Calculated properties

| crystal | case | functional | remark | result |
|---|---|---|---|---|
| Al2O3 on cation-terminated In0.5Ga0.5As(001) | O atom (bonded to 3 Al at 1.75 to 1.87 Å; 2.9 Å from the defect's centre; 2.8 Å into the amorphous Al2O3 from the interface) at an O vacancy (charge +2; 0.8 Å into the amorphous Al2O3 from the interface) in a stack | HSE06 ΔSCF | atoms' shifts narrowly missed their lab check; one small model of the interface; the alloy is an ordered stand-in; atoms move off their sites | change in the same atom's O 1s binding energy on introducing the defect 1.02 eV |
| amorphous In-Zn oxide (In:Zn = 2:1) | O atom (of those within 4 Å) whose 1s level changes most at interstitial H (charge -1) | r²SCAN ΔSCF | not checked against measurements; a learned potential made the glass; without the cell's charged background, about 0.2 eV higher per unit of positive charge; some sites may ionize in a larger cell; some sites aren't minima in HSE06; some sites include a lasting rearrangement of the glass; most sites probably have a lower form | site-averaged O 1s CLS (33 sites, site BE minus mean O BE in the defect-free film) -0.32 eV; E_b(O 1s, lowest of 33 sites) − E_b(O 1s, defect-free film mean) -1.07 eV; O 1s core-level binding energy shift relative to the O average in the defect-free film (maximum over 33 sites) 0.42 eV; O 1s XPS binding energy shift from the oxygen average of the defect-free film, mean of the 4 sites coordinated to 2 In and 1 Zn -0.51 eV; O 1s XPS binding energy shift from the oxygen average of the defect-free film, mean of the 4 sites coordinated to 2 In and 2 Zn -0.19 eV; O 1s core-level shift (CLS) averaged over the 6 sites with 3 In as bonded neighbours and referenced to the mean O binding energy in the defect-free film -0.63 eV |
| amorphous In-Zn oxide (In:Zn = 5:1) | O atom (neighbours In at 2.12 Å (which has 6 O), In at 2.19 Å (5 O), In at 2.23 Å (6 O), In at 2.23 Å (5 O); 2.9 Å from the defect) at an O vacancy holding one H (charge +1; as H on metal; the missing O was bonded to 3 In; nearest metals In at 2.0 Å, In at 2.0 Å, In at 2.2 Å, Zn at 3.3 Å and In at 3.6 Å) | LAK ΔSCF on r²SCAN geometries | not checked against measurements; a learned potential made the glass; without the cell's charged background, about 0.2 eV higher per unit of positive charge | O 1s core-level shift (CLS) from the mean O binding energy in the pristine film 0.23 eV |
| SiO₂ on polar Al₀.₂₅Ga₀.₇₅N surfaces | O atom (bonded to 1 Si at 1.58 Å and 1 Ga at 1.80 Å with an angle of 124°; 3.1 Å from the defect's centre; 1.4 Å into the amorphous SiO2 from the interface at the N face (000-1) of Al0.25Ga0.75N) at an N dangling bond (backed by two Ga and one Al) with O in place of the N (charge 0; 1.1 Å into the Al0.25Ga0.75N from the interface at the N face (000-1) of Al0.25Ga0.75N) in a stack | PBEsol ΔSCF on HSE06 geometries | atoms' shifts narrowly missed their lab check; one small model of the interface | ΔBE(O 1s) vs. the interior mean of defect-free amorphous SiO₂ -0.82 eV; initial-state O 1s CLS vs. the mean line of the defect-free a-SiO₂ interior -0.11 eV; final-state contribution to the O 1s core-level shift relative to the mean line inside defect-free amorphous SiO₂ -0.71 eV |
| fluorinated monoclinic HfO2(-111), with 18.3 F per nm² | O atom (bonded to Mo) of intact adsorbed MoOCl4, coverage 0.76 per nm² | PBEsol ΔSCF on r²SCAN+rVV10 geometries | not checked against measurements; the surface is metastable, as it has a lower form | O 1s XPS chemical shift referenced to the O atom bonded to Mo in the free MoOCl₄ molecule -1.18 eV |
| rutile SnO₂(110) bearing terminal and bridging OH at 4.7 and 4.7 nm⁻² respectively | O atom (in HO2; bonded to H and O; accepting an H bond from O, donating an H bond to O) of the adsorbed product of the step OH* + H2O2 → OOH* + H2O, areal coverage of 0.78 per square nanometer | HSE06 ΔSCF on r²SCAN+rVV10 geometries | not checked against measurements; the product may have lower forms | O 1s core-level shift with respect to O bound to H and another O in gaseous H₂O₂ -2.37 eV |
| amorphous In-Ga oxide (In:Ga = 1:2) | O atom (neighbours Ga at 1.78 Å (which has 3 O), Ga at 1.88 Å (5 O), Ga at 2.01 Å (5 O); 2.45 Å from the defect) at an O vacancy holding one H (charge +1; as H on metal; the missing O was bonded to 2 Ga; nearest metals Ga at 1.8 Å, Ga at 2.0 Å, Ga at 2.7 Å, In at 3.3 Å and In at 3.6 Å) | r²SCAN ΔSCF | not checked against measurements; a learned potential made the glass; without the cell's charged background, about 0.2 eV higher per unit of positive charge | O 1s core-level shift (CLS) from the mean O binding energy in the pristine film 0.21 eV |
| bilayer of a-HfO₂ on top of a-SiO₂ | O atom (bonded to 3 Hf at 2.01 to 2.14 Å; 2.9 Å from the defect's centre; 2.4 Å into the amorphous HfO2 from the interface) at an O vacancy with added 2 H (charge 0; 0.6 Å into the amorphous HfO2 from the interface) in a stack | PBEsol ΔSCF on HSE06 geometries | atoms' shifts narrowly missed their lab check; one small model of the interface; includes a wider rearrangement of the stack | change in the same atom's O 1s binding energy on introducing the defect -0.14 eV; O 1s chemical shift due to initial-state effects, relative to the same atom in the defect-free system -0.05 eV; screening part of the defect-induced O 1s core-level shift (same atom, with vs. without the defect) -0.09 eV |